rhombohedral AgScO2(01-12)/cubic KCl(100) junction / r²SCAN+rVV10 / work of separation (WoS) 0.474 J/m² / shortest interfacial contact distance 2.74 angstrom / interface dipole potential step ΔV 0.948 eV
tetragonal Sr2TiO4(001)/monoclinic HfSe3(001) junction / r²SCAN+rVV10 / work of separation (WoS) 0.376 J/m² / shortest interfacial contact distance 3.28 angstrom / interface dipole potential step ΔV -0.560 eV
R-3m TlBiS2(10-14) on R-3m RbLuS2(10-14) / r²SCAN+rVV10 / work of separation (WoS) 0.916 J/m² / shortest interfacial contact distance 2.71 angstrom / interface dipole potential step ΔV 0.569 eV
fcc Cu(110)/orthorhombic SrV2O6(001) junction / r²SCAN+rVV10 (remark: this method failed a lab check: work of separation) / work of separation (WoS) 0.942 J/m²